Calculated properties

HSE06 + transition-state theory with r²SCAN prefactors predicts that O vacancy in amorphous In–Ga–Zn–O with a cation ratio In:Ga:Zn of 1:3:2 (average over samples) (remark: a learned potential made the glass; not checked against measurements) has a base-10 logarithm of the defect diffusivity in cm²/s at 100 °C, Fermi energy at the conduction band edge, with trapping at charge 0 of -26.5, a base-10 logarithm of the defect diffusivity in cm²/s at 200 °C, Fermi energy at the conduction band edge, with trapping at charge 0 of -21.1, a base-10 logarithm of the defect diffusivity in cm²/s at 300 °C, Fermi energy at the conduction band edge, with trapping at charge 0 of -17.6 and a base-10 logarithm of the defect diffusivity in cm²/s at 400 °C, Fermi energy at the conduction band edge, with trapping at charge 0 of -15.1.
HSE06 (relaxed in HSE06) + transition-state theory with r²SCAN prefactors gives O vacancy in amorphous In–Ga–Zn–O with a cation ratio In:Ga:Zn of 2:1:1 (171-atom supercell, sample 1) (remark: a learned potential made the glass; not checked against measurements; corrected for the glass's own relaxation) a log₁₀ D$_q$ (cm² s⁻¹), q = +2, at 100 °C of -19.9, a log₁₀ D$_q$ (cm² s⁻¹), q = +2, at 200 °C of -15.8, a log₁₀ D$_q$ (cm² s⁻¹), q = +2, at 300 °C of -13.1 and a log₁₀ D$_q$ (cm² s⁻¹), q = +2, at 400 °C of -11.3.